DFT results

r2SCAN predicts that the (100) facet of orthorhombic IrPdSi2 (Pmn21) (5.2 Å film) (remark: doubtful: it includes the strain energy of another functional's geometry) has a specific surface energy of 1.92 J/m2.

PBE predicts that orthorhombic Pt2GeSi (Pmc21) has a density of states within about 0.2 eV of the Fermi energy of 0.233 states/eV per atom.